DFT results

an estimate of Ce³⁺'s light (r2SCAN+U ΔSCF and a learned potential's force constants, scaled to measurement) run on X1-gadolinium oxyorthosilicate finished: est. Ce(III) 5d-to-4f transition energy in emission = 3.16 eV